binary-encounter-Bethe (BEB) theory on G0W0 levels//ωB97X-D3(BJ) gives gaseous AlH2(NH2) (name: amidodihydridoaluminium) (remark: not checked against measurements) an electron energy at which the ionization cross section peaks of 64 eV.
binary-encounter-Bethe (BEB) theory on G0W0 levels//ωB97X-D3(BJ) predicts that gaseous InHMe (name: hydrido(methyl)indium) (remark: not checked against measurements) has an electron energy at which the ionization cross section peaks of 68 eV.